Formula & Space group & Case & Functional & E$_{vac}$ − E$_{VBM}$ [eV] \\
\hline
Mo$_{2}$ZrO$_{8}$ & P$\bar{3}$m1 & 2D sheet, layer count 2 & HSE06@PBE & 9.99 \\